First-principles data

compound & space group & case & functional & remark & surface energy [J/m2] \\
\hline
Mg$_{3}$La$_{4}$Ge & #123 & (110) face, 5.6 Å thin film & DFT-HSE06 & doubtful: it includes the strain energy of another functional's geometry & 0.84 \\